DFT results

DFT-r2SCAN predicts that a pair of substitutional Mn and Si atoms on the Cu sublattice of cubic Cu (space group Fm3̄m) (108-site supercell, 4.40 Å apart, on lattice sites 4.37 Å apart, sharing 2 host neighbours) has a closest Si-Cu contact of 2.51 Å and an off-centre shift of silicon relative to its lattice site of 0.02 Å.